Formula; Symmetry; Functional; Highest zone-centre vibration of the computed cell [cm⁻¹]; Energy of mixing from RuTe2 and RuSe2 in the Pa-3 structure [meV/atom]
RuTeSe; P213; DFT-r2SCAN; 252.7; 10.78